First-principles data

## (-111) facet of monoclinic HfO2 hydroxylated to 2.3 terminal and 2.3 bridging OH sites per nm², band of the symmetric C-H stretch of CH3 bonded to C (one mode per cell) at the reacting site after the step O-H* + ZnEt2 → O-ZnEt* + C2H6, supercell cross-section 1.3 nm²
r2SCAN+rVV10 results
remark: such values missed their lab check in r2SCAN+rVV10; the product may have lower forms
harmonic frequency: 2974 cm-1
anharmonic wavenumber ν̃_anh (Morse approximation): 2841 cm-1
harmonic wavenumber with deuterium substituted for hydrogen: 2137 cm-1

## baddeleyite (ZrO2), carbon interstitial, charge +4, C1 symmetry, local vibrational mode: the highest of 4
r2SCAN meta-GGA results
remark: its lab check passed, but had no case like this; the structure may be metastable in r2SCAN
harmonic vibrational frequency: 1514 cm-1
harmonic frequency with ¹³C substituted for ¹²C at the defect C atom: 1471 cm-1

## β-Si3N4(0001) with 6.0 NH2 and 6.0 NH per nm², band of the antisymmetric C-H stretch of CH3 bonded to N (2 modes per cell) at the reacting site after the step N-H* + SiMe3(NMe2) → N-SiMe2(NMe2)* + CH4, 1.5 nm² cell
DFT (PBEsol) results
remark: such values missed their lab check in r2SCAN+rVV10; the product may have lower forms
intensity-weighted average harmonic wavenumber: 3022 cm-1

## alpha-GaN, nitrogen antisite on the gallium site, charge 0, C3v symmetry, local vibrational mode: the 2nd highest of 4 found about its light atoms, degenerate, in a phonon gap
RPBE at r2SCAN's lattice results
remark: its lab check passed, but had no case like this; the structure may be metastable in r2SCAN; further local modes may be missing; may depend on the cell's size and k-points
harmonic vibrational frequency: 445 cm-1

## α-cristobalite SiO2(101) with 4.9 single silanols per nm², band of the O-H stretch of weakly hydrogen-bonded OH bonded to Si (the lower in wavenumber of 2 such; one mode per cell) at the reacting site after the step Hf-O-H* + ZrCl4 → Hf-O-ZrCl3* + HCl (earlier: HfCl4 binds at O-H and loses Cl as HCl, then H2O replaces the grafted group's Cl with OH, releasing HCl (three times)), 1.6 nm² cell
r2SCAN+rVV10 results
remark: such values missed their lab check in r2SCAN+rVV10; the product may have lower forms
harmonic frequency: 3634 cm-1
harmonic wavenumber with deuterium substituted for hydrogen: 2646 cm-1

## rhombohedral LaAlO3, complex formed by an oxygen vacancy defect and a hydrogen interstitial, charge +1, C2 symmetry, local vibrational mode: the 3rd highest of 3
PBEsol at r2SCAN's lattice results
remark: the H fills the vacancy
vibrational wavenumber in the harmonic approximation using a cell with 80 sites and a single k point: 889 cm-1

## clean Si(111)-2×2 with adatoms, band of the bend of SiH bonded to four Si (2 modes per cell) at the reacting site after the step SiH4(g) → SiH3* + H* (at an adatom and the nearest rest atom (bare Si and bare Si)), supercell cross-section 1.5 nm²
DFT (PBEsol) results
remark: the product may have lower forms
intensity-weighted average harmonic wavenumber: 542 cm-1

## 4H-SiC in P6_3mc, complex formed by an oxygen interstitial and an oxygen interstitial, 4H polytype, charge -2, Cs symmetry, local vibrational mode: the only one found about its light atoms, an asymmetric C-O-Si stretch
r2SCAN meta-GGA results
harmonic vibrational frequency: 1156 cm-1
harmonic vibrational wavenumber after ¹⁶O → ¹⁸O substitution of both defect O atoms: 1114 cm-1
harmonic LVM frequency ω with ¹³C instead of ¹²C at one C neighbor 1.44 Å from the defect O atom: 1145 cm-1

## zinc-blende GaAs in F-43m, interstitial H next to interstitial H, charge 0, Cs but nearly D2d symmetry, local vibrational mode: the 4th highest of 4, mainly a rattling of the whole H2 molecule
r2SCAN meta-GGA results
harmonic vibrational frequency: 619 cm-1
harmonic frequency with both H atoms of the defect replaced by D: 442 cm-1

## alpha-Al2O3, complex formed by substitutional chlorine on the oxygen site and a hydrogen interstitial, charge 0, C1 symmetry, local vibrational mode: the 2nd highest of 3, a bend or wag of H across its bonds to Al and Al
PBEsol at r2SCAN's lattice results
vibrational wavenumber in the harmonic approximation using a cell with 80 sites and a single k point: 1264 cm-1

## gaseous SbHF2⁺, doublet, rearranged, cation of: difluorohydridoantimony
ωB97X-D3(BJ) results
harmonic frequency 1 of 6 (lowest to highest): 128 cm-1
harmonic frequency 2 of 6 (lowest to highest): 216 cm-1
harmonic frequency 3 of 6 (lowest to highest): 263 cm-1
harmonic frequency 4 of 6 (lowest to highest): 520 cm-1
harmonic frequency 5 of 6 (lowest to highest): 705 cm-1
harmonic frequency 6 of 6 (lowest to highest): 3859 cm-1

## zircon-type ZrSiO4, complex formed by substitutional phosphorus on the silicon site and a zirconium vacancy defect, charge -3, C2v symmetry, local vibrational mode: the highest of 2
RPBE at r2SCAN's lattice results
remark: its lab check passed, but had no case like this
harmonic vibrational frequency: 1176 cm-1

## gaseous IrO2F⁻, doublet, anion of: fluorodioxoiridium
ωB97X-D3(BJ) results
harmonic frequency 1 of 6 (lowest to highest): 176 cm-1
harmonic frequency 2 of 6 (lowest to highest): 217 cm-1
harmonic frequency 3 of 6 (lowest to highest): 272 cm-1
harmonic frequency 4 of 6 (lowest to highest): 581 cm-1
harmonic frequency 5 of 6 (lowest to highest): 895 cm-1
harmonic frequency 6 of 6 (lowest to highest): 987 cm-1

## gaseous PO2Br⁻, doublet, anion of: bromodioxophosphorus
ωB97X-D3(BJ) results
harmonic frequency 1 of 6 (lowest to highest): 186 cm-1
harmonic frequency 2 of 6 (lowest to highest): 202 cm-1
harmonic frequency 3 of 6 (lowest to highest): 393 cm-1
harmonic frequency 4 of 6 (lowest to highest): 453 cm-1
harmonic frequency 5 of 6 (lowest to highest): 1088 cm-1
harmonic frequency 6 of 6 (lowest to highest): 1297 cm-1

## bare ruthenium (0001) substrate, band of the antisymmetric N-H stretch of NH2 bonded to two Ru (one mode per cell) at the reacting site after the step NH3 → NH2* + H* (NH3 dissociates at a bond to H), supercell cross-section 1.0 nm²
rev-vdW-DF2 results
remark: such values missed their lab check in r2SCAN+rVV10; the product may have lower forms
harmonic frequency: 3385 cm-1

## gaseous GaHCl⁺, singlet, cation of: chlorohydridogallium
ωB97X-D3(BJ) results
harmonic frequency 1 of 4 (lowest to highest): 473 cm-1
harmonic frequency 2 of 4 (lowest to highest): 474 cm-1
harmonic frequency 3 of 4 (lowest to highest): 536 cm-1
harmonic frequency 4 of 4 (lowest to highest): 2197 cm-1

## 2H-MoS2 in P6_3/mmc, substitutional carbon on the sulfur site, 2H polytype, at the measured lattice, charge 0, C3v symmetry, local vibrational mode: the 2nd highest of 2
HSE06 hybrid DFT results
harmonic vibrational frequency: 606 cm-1

## gaseous GaF2Br, name: bromodifluorogallium
ωB97X-D3(BJ) results
harmonic frequency 1 of 6 (lowest to highest): 124 cm-1
harmonic frequency 2 of 6 (lowest to highest): 174 cm-1
harmonic frequency 3 of 6 (lowest to highest): 184 cm-1
harmonic frequency 4 of 6 (lowest to highest): 337 cm-1
harmonic frequency 5 of 6 (lowest to highest): 700 cm-1
harmonic frequency 6 of 6 (lowest to highest): 736 cm-1

## gaseous CF2Br⁻, singlet, anion of: bromodifluoromethyl radical
ωB97X-D3(BJ) results
harmonic frequency 1 of 6 (lowest to highest): 98 cm-1
harmonic frequency 2 of 6 (lowest to highest): 187 cm-1
harmonic frequency 3 of 6 (lowest to highest): 374 cm-1
harmonic frequency 4 of 6 (lowest to highest): 624 cm-1
harmonic frequency 5 of 6 (lowest to highest): 979 cm-1
harmonic frequency 6 of 6 (lowest to highest): 1092 cm-1

## bare AlN(10-10), band of the rock of CH3 bonded to N (the 2nd highest in wavenumber of 4 such; one mode per cell) at the reacting site after the step SiMe3(NMe2) → SiMe3* + NMe2*, supercell cross-section 0.9 nm²
r2SCAN+rVV10 results
remark: the product may have lower forms
harmonic frequency: 1148 cm-1
harmonic wavenumber with deuterium substituted for hydrogen: 925 cm-1

## monoclinic Ga2O3, complex formed by substitutional nitrogen on the oxygen site and a hydrogen interstitial, charge 0, at a 3-fold site of O, Cs symmetry, local vibrational mode: the highest of 3, mainly a stretch of N-H
r2SCAN meta-GGA results
harmonic vibrational frequency: 3205 cm-1
harmonic vibrational frequency of the deuterated defect (H → D): 2338 cm-1
harmonic frequency ω with nitrogen-15 substituted for the defect's nitrogen-14 atom: 3198 cm-1

## bixbyite In2O3 in Ia-3, interstitial O next to interstitial O, charge 0, C1 symmetry, local vibrational mode: the 2nd highest of 2, mainly a stretch of O-O
RPBE at r2SCAN's lattice results
remark: its lab check passed, but had no case like this
harmonic vibrational frequency: 886 cm-1